First-principles data

According to DFT-HSE06, the (110) surface of Sc4PtIn3 [P4/mmm] (9.1 Å film) (remark: doubtful) has a density of electronic states g(E) within roughly 0.2 eV on either side of the Fermi level of 0.364 states/eV per atom.

According to DFT-HSE06, the (100) surface of Nb2WMo6 [C2/m] (6.1 Å film) has a calculated electronic band gap of 0.0 eV.

According to HISS, GaAl$_4$N$_2$As$_3$ [R3m] has a density of electronic states g(E) within roughly 0.2 eV on either side of the Fermi level of 0.025 states/eV per atom.

According to r2SCAN+SOC, neutral $\mathrm{V_{Ir}}$ in LaHf$_2$Ir$_2$ [I4/mmm] (25-atom cell) has a density of electronic states g(E) within roughly 0.4 eV on either side of the Fermi level of 0.830 states/eV per atom.

According to mTASK, RbAuS$_2$ [P4/mbm] has a calculated electronic band gap of 2.0 eV.

According to DFT-PBEsol, neutral $\mathrm{V_{Sn}}$ in YNbSn [P4/nmm] (24-atom cell, from the pure elements) has a formation enthalpy of 3.7 eV.

According to r2SCAN+rVV10, $\mathrm{Co_{Al}}$ in chalcopyrite CuAlS$_2$ [I$\bar{4}$2d] (1 in 8) has a net magnetic moment of the simulation cell (spin only) of 2.001 μB and a largest local spin magnetic moment μ$_{spin}$ of 2.160 μB.

At the r2SCAN+D3(BJ) level, Br substituting for Se (site 4 of 5) in Hf2Zr2S3Se5 [P1] (1 in 10) shows an a-axis lattice constant of 3.705 Å, a unit-cell parameter b of 6.429 Å, a cell parameter along the c axis of 12.78 Å, a ⟨d$_{NN}$⟩ (dopant site, 3-fold coordination) of 2.789 Å and a volume change per atom of -0.269 %.